DFT results

Compound & Symmetry & Method & Enthalpy of formation [eV per atom] \\
\hline
SnCuMg & F$\bar{4}$3m, no. 216 & r²SCAN & -0.2 \\